Pb₂NbSnO₆ (space group P4/mmm), at p = 2.5 GPa by DFT-r2SCAN => density of states within about 0.2 eV of the Fermi energy 0.340 states/eV per atom
alpha-GaN, (0001) plane strained biaxially by +1.5% by PET-OMat-S (machine-learned potential) => E_strain 6.826 meV/atom, average in-plane stress (tensile positive) 5.951 GPa
CuGaSSe (space group Cc), at 2 GPa by PET-OMat-S (machine-learned potential) => cell volume per atom 20 Å³ per atom
monoclinic AlNbO₄ by DFT-r2SCAN (remark: doubtful) => conduction-band effective mass 1.40 m0